{"formula": "CH3N(CH3)NH adsorbed on the Pt (111) facet", "xc": "rev-vdW-DF2", "net charge of the adsorbed species by Bader analysis [e]": -0.01, "adsorption-induced work function change at a coverage of one adsorbate per 1.29 nm² [eV]": -1.23, "highest harmonic vibrational frequency of the adsorbate [cm⁻¹]": 3259}